Simulation summary

MnVNP in #9, biaxially strained by -1.6% in the (001) plane; PBEsol (remark: doubtful: the average over energy may be far from the value at the Fermi level itself, and can even change the other way); average DOS within approximately ±0.4 eV of the Fermi level 0.760 states/eV per atom
TaMn2 in P63/mmc; PBEsol; average DOS within approximately ±0.4 eV of the Fermi level 1.422 states/eV per atom
MgCd2Mn3Te6 in P4/mmm, at 3 GPa; PBE; average DOS within approximately ±0.4 eV of the Fermi level 0.384 states/eV per atom; electron spin polarization in an energy window around E_F -7.53 %; largest local magnetic moment (spin contribution) 4.228 Bohr magnetons
NbGe₂Sb in #156, fixed VGe₂Sb cell; rSCAN; average DOS within approximately ±0.4 eV of the Fermi level 0.510 states/eV per atom
RhIr₃O₈ in #65, +2% biaxial strain parallel to (001), zero out-of-plane strain; PBEsol; average DOS within approximately ±0.4 eV of the Fermi level 0.495 states/eV per atom
RuCoAl2 in P4/mmm, P4/mmm order with 67% unlike pairs; PBEsol (remark: doubtful); average DOS within approximately ±0.4 eV of the Fermi level 0.561 states/eV per atom
VReS₄ in #164, biaxially strained by +1.5% in the (0001) plane; LDA; average DOS within approximately ±0.4 eV of the Fermi level 0.785 states/eV per atom; largest local magnetic moment (spin contribution) 0.002 Bohr magnetons
Ga₃Al₃N₄As₂ in #25, +2% strain along [010], no Poisson relaxation; LDA; average DOS within approximately ±0.4 eV of the Fermi level 0.115 states/eV per atom
HfNbTi₂O₈ in #35, -2% axial strain in the [100] direction; PBEsol; average DOS within approximately ±0.4 eV of the Fermi level 0.343 states/eV per atom; electron spin polarization in an energy window around E_F 42.47 %; largest local magnetic moment (spin contribution) 0.312 Bohr magnetons; energy relative to the unstrained structure 6.121 meV atom⁻¹; σ (uniaxial, tension positive) -8.543 GPa
TaSiC₂ in #156; r2SCAN; average DOS within approximately ±0.4 eV of the Fermi level 0.277 states/eV per atom
Ni₄Au₅Sn₃ in #156; LAK (remark: doubtful: the average over energy may be far from the value at the Fermi level itself, and can even change the other way); average DOS within approximately ±0.4 eV of the Fermi level 0.468 states/eV per atom
tantalum hemicarbide in #60, fixed Mo₂C cell; WC; average DOS within approximately ±0.4 eV of the Fermi level 0.335 states/eV per atom
WMoN2 in Cc, -3% biaxial strain in the (001) plane, other dimensions held; PBEsol; average DOS within approximately ±0.4 eV of the Fermi level 0.408 states/eV per atom; energy relative to the unstrained structure 49.65 meV atom⁻¹; average of the two in-plane principal stresses (tension taken as positive) -27.75 GPa
Cd₆Hg₂S₃Se₅ in #160; PBE (remark: doubtful); average DOS within approximately ±0.4 eV of the Fermi level 0.214 states/eV per atom
Ta₂SSe₃ in #6; TPSS (remark: doubtful: the average over energy may be far from the value at the Fermi level itself, and can even change the other way); average DOS within approximately ±0.4 eV of the Fermi level 0.609 states/eV per atom
HfTi₅N₆ in #10, -3.6% biaxial strain parallel to (001), zero out-of-plane strain; LDA; average DOS within approximately ±0.4 eV of the Fermi level 0.352 states/eV per atom
HfZr2TiN4 in Cmmm; PBE; average DOS within approximately ±0.4 eV of the Fermi level 0.376 states/eV per atom
MgAu₂P in #63; r2SCAN; average DOS within approximately ±0.4 eV of the Fermi level 0.238 states/eV per atom
MgCuO₂ in #38; PBEsol; average DOS within approximately ±0.4 eV of the Fermi level 0.298 states/eV per atom; maximum phonon frequency at Γ (simulation cell) 565.4 1/cm
Co10NiCu in P3m1, -0.8% biaxial strain in the (0001) plane; PBE (remark: doubtful); average DOS within approximately ±0.4 eV of the Fermi level 0.942 states/eV per atom; electron spin polarization in an energy window around E_F -60.46 %; energy relative to the unstrained structure 2.297 meV atom⁻¹
CoAl₅ in #167; PBEsol; average DOS within approximately ±0.4 eV of the Fermi level 0.556 states/eV per atom; isotropic shear modulus μ (Hill approximation) 22.14 GPa; E_VRH 62.32 GPa; elastic stiffness coefficient c11 181.1 GPa; elastic stiffness coefficient c12 81.79 GPa; elastic stiffness coefficient c13 83.04 GPa
HfZr₂CrF₁₂ in #166, fixed HfZr₂MoF₁₂ cell; PBEsol; average DOS within approximately ±0.4 eV of the Fermi level 0.549 states/eV per atom; electron spin polarization in an energy window around E_F -2.37 %; largest local magnetic moment (spin contribution) 3.906 Bohr magnetons
HfV3O8 in Pmmm, on the lattice of TiV3O8; PBEsol; average DOS within approximately ±0.4 eV of the Fermi level 0.499 states/eV per atom; electron spin polarization in an energy window around E_F 82.52 %; largest local magnetic moment (spin contribution) 1.057 Bohr magnetons
Ba₂CaTa₃O₉ in #123, fixed Sr₂CaTa₃O₉ cell; PBE (remark: doubtful); average DOS within approximately ±0.4 eV of the Fermi level 0.216 states/eV per atom